Calculated properties

According to PBEsol, ordered MgP0.5As1.5 (Cmc21) (remark: doubtful) has a mean electronic relative permittivity of 12.34 and a long-wavelength refractive index (mean over directions) of 3.512.

At the MACE-MPA-0 (machine-learned potential) level, CrNi2Ag (P4/mmm) shows a bulk modulus of 143 GPa.

At the LDA level, CdAlGaSe2Te2 (C2) shows a mean electron mass of 0.14 m_e.

According to PET-MAD-S 1.6 (machine-learned potential), MgLi2TiSe4 (I-4) has a volume of 24.9 Å³/atom.